LC-ωPBE-D3(BJ)/SMD//B3LYP-D4 predicts that the aqueous cleavage of the Si-N bond of Si(OSiH3)(NH2)2-NHSiH3 (a cluster model of silicon oxynitride) by HO2⁻ (keeping its O-O bond) (3 further explicit waters, etchant at 1 mol/L, associative path) (remark: this method missed its lab check; in ωB97M-V/SMD it lies below a neighboring minimum, so is no barrier from that side) has a ΔG of TS2 vs. separated reactants (H transfer, 25 °C) of 41.7 kJ/mol.

r2SCAN ΔSCF on r2SCAN+rVV10 geometries predicts that an Al atom (in C6H14AlO2; bonded to 2 O, and to 3 O of the surface) of the adsorbed product of the step O-H* + Al(OiPr)3 → O-Al(OiPr)2* + iPrOH on hydroxylated α-Al2O3(0001) surface with 15.3 bridging OH groups per nm² (coverage 0.73 per nm²) (remark: its lab check passed, but had no case like this; the product may have lower forms) has an EB(Al 2p3/2) − EB(substrate Al 2p3/2) of 0.37 eV, an Al 2p3/2 XPS shift due to initial-state effects, measured from the substrate's own peak of 0.09 eV and a final-state component of the Al 2p3/2 CLS (referenced to the substrate line) of 0.28 eV.

r2SCAN+rVV10 predicts that the band of the N-H stretch of weakly hydrogen-bonded NH bonded to two Hf and Si (one mode per cell) at the reacting site after the step N-H* + SiMe3(NMe2) → N-SiMe3* + HNMe2 on aminated monoclinic HfO2(001), with 3.8 bridging NH2 and 3.8 bridging OH per nm² (1.1 nm² cell) (remark: such values missed their lab check in r2SCAN+rVV10; the product may have lower forms; rough for a hydrogen-bonded group) has a Morse-corrected vibrational frequency of 3232 cm⁻¹.

rev-vdW-DF2 predicts that the band of the bend of OH bonded to Ga (the higher in wavenumber of 2 such; one mode per cell) at the reacting site before the step O-H* + MoO2Cl2 → O-MoO2Cl* + HCl on a-InGaZnO4 terminated by OH at an areal density of 6.9 nm⁻² (1.2 nm² cell) (remark: not checked against measurements; one small patch, and a learned potential made the glass) has an absolute IR intensity A per cell (E-field perpendicular to the surface) of 12 km/mol.

r2SCAN ΔSCF on r2SCAN+rVV10 geometries gives an N atom (bonded to 2 C and Si, and to Cu of the surface; one of 2 alike) of intact adsorbed SiMe(NMe2)3 on bare Cu(111) (coverage 1.14 per nm²) (remark: not checked against measurements) an initial-state part of the N 1s shift (relative to N bonded to 2 C and Si in gaseous SiMe(NMe2)3, after adding the adsorbate-free surface's work function) of 2.78 eV.

transition-state theory with Eckart tunneling on r2SCAN-D4//ωB97X-D3(BJ) gives Al(C2H5)3 + CH3C(O)OH → Al(CH3C(O)O)(C2H5)2 + C2H6 (protonolysis, gas phase) (remark: the same calculation in ωB97M-V missed its lab check on rates; in ωB97M-V at 300 °C it's limited by collisions, so only an upper bound; overstated, as the saddle lies below the reactants) a decadic logarithm of the reaction rate constant in cm³ per molecule per second at 100 °C in the high-pressure limit of -9.5, a decadic logarithm of the reaction rate constant in cm³ per molecule per second at 200 °C in the high-pressure limit of -9.4, a decadic logarithm of the reaction rate constant in cm³ per molecule per second at 300 °C in the high-pressure limit of -9.4 and a decadic logarithm of the reaction rate constant in cm³ per molecule per second at 400 °C in the high-pressure limit of -9.3.

harmonic transition-state theory on optB88-vdW//rev-vdW-DF2 gives *RhHF5 + *H → *RhF5 + *H2 on Rh(111) (remark: the same calculation in rev-vdW-DF2 missed its lab check on barriers; the path's real top is probably higher; probably too high; only an estimate, as no saddle converged) a log10 of the site-normalized forward rate constant in s⁻¹ at unit coverages, 200 °C of 13.0, a log10 of the site-normalized forward rate constant in s⁻¹ at unit coverages, 300 °C of 13.1, a log10 of the site-normalized forward rate constant in s⁻¹ at unit coverages, 400 °C of 13.1 and a log10 of the site-normalized backward rate constant in s⁻¹ at unit coverages, 300 °C of 8.8.

r2SCAN on HSE06 geometries gives zinc replacing titanium (Zn_{Ti}) in tetragonal STO (I4/mcm, no. 140) (charge -1, spin 1/2, about C1 symmetry, nucleus: O with 2 Ti at 1.98 to 2.10 Å and 3 Sr at 2.70 to 2.80 Å, 2.34 Å from the atom with the most spin) (remark: this charge is never the stable one; some of the distortion may be the host's own) a ¹⁷O quadrupole coupling constant of -6.06 MHz and a N↑ − N↓ in the atom's Voronoi cell of 0.386 electrons.

r2SCAN+rVV10 gives the etch step (*O)2SiF2 + HF(g) → (*O)SiF3 + *OH (HF breaking the Si-O back bond; once the site has reacted with 2 HF) on dehydroxylated α-quartz SiO2(0001) with siloxane bridges (1.44 nm² cell) a Si-F distance at the transition state (a bond that the reaction forms) of 1.87 Å, a O-H distance at the transition state (a bond that the reaction forms) of 1.23 Å, a fluorine–hydrogen separation in the transition state for the bond that breaks of 1.14 Å, a silicon–oxygen separation in the transition state for the bond that breaks of 1.81 Å and a lower-bound value of the transition structure's imaginary frequency of 651 cm⁻¹.

r2SCAN-D4/SMD//B3LYP-D4 predicts that the aqueous oxidation of the Ge-Ge bond of Ge(OH)F2-GeH3 (a cluster model of germanium) by peracetic acid (3 further explicit waters, etchant at 1 mol/L, multistep oxidation) (remark: this method missed its lab check; B3LYP-D4 and ωB97M-V disagree, so the saddle may be misplaced; ωB97M-V's barriers for Ge and SiGe are far above those from measured etch rates) has a free energy of activation ΔG_act (25 °C, max. rise from reactants or any prior minimum) of 55.2 kJ/mol and a decadic logarithm of the Eyring–Polanyi rate per bond in s⁻¹ at 25 °C with etchant at 1 mol dm⁻³ of 3.1.

DFT-PBEsol gives the band of the O-H stretch of OH bonded to Si (8 modes per cell) at the reacting site before the step O-H* + HfCl4 → O-HfCl3* + HCl on Si(111) with a full monolayer of OH groups in on-top sites (1.2 nm² cell) (remark: not checked against measurements; an idealized termination; rough, from few k-points) a total in-plane IR intensity per cell (both components added) of 500 km/mol.

LC-ωPBE-D3(BJ)/SMD//B3LYP-D4 gives the aqueous cleavage of the B-O bond of B(OH)2-OSi(OH)3 (a cluster model of borosilicate glass) by water (helped by H3PO4) (3 further explicit waters, etchant at 1 mol/L, associative path) (remark: this method missed its lab check) a Gibbs free energy of the product complex relative to the separated reactants at 25 °C of 25.3 kJ/mol.

DFT (r2SCAN) predicts that (001) cleavage with O replacing Si atoms at the fracture plane in molybdenum disilicide (I4/mmm, no. 139) (C11b structure, 2.44 O per nm² or 1 per 4 primitive cells of the plane, neutral cell, cut between atomic planes 1.33 Å apart, with Si outermost on both sides) (remark: not checked against measurements) has an E_seg per O atom (bulk → relaxed cleavage surface, negative values weaken cohesion) of -4.67 eV, a relative change in relaxed W_sep vs. the pure crystal of -37.0 % and a relaxed cleavage energy (sum over both faces) of 3.10 J/m².

r2SCAN+rVV10 predicts that the reaction MeOH → OMe* + H* (dissociative adsorption) on bare RuO2(110) (1.18 nm² cell) (remark: r2SCAN+rVV10's magnetism here may be an artefact) has a ΔE_ZPE of the intrinsic activation barrier (adsorbed state → TS) of -0.14 eV, a ΔE_ZPE of the TS with respect to the separated reactants of -0.04 eV, a change in zero-point energy on adsorption, before reaction of 0.09 eV and a ZPE contribution to the overall reaction energy, from the separated reactants to the product of 0.06 eV.

hybrid DFT (HSE06) gives a gallium–tantalum defect pair (Ga_{Zr}–Ta_{Zr}) in monoclinic zirconium dioxide (charge -1, spin 1/2, about C1 symmetry, nucleus: Zr with 7 O at 2.06 to 2.33 Å, 3.27 Å from the atom with the most spin) (remark: hardly checked against measurements for such a metal; the isotropic part is numerically unsure by about 3 MHz; the isotropic part lacks core polarization) a ⁹¹Zr isotropic hyperfine coupling constant of 12.3 MHz.

PW6B95-D3(BJ)//ωB97X-D3(BJ) predicts that SiHCl(CH3)2 + BH3 → SiH2ClCH3 + BH2CH3 (gas-phase ligand exchange) (remark: not checked against measurements) has an enthalpy of reaction at 298 K of -6.2 kJ/mol.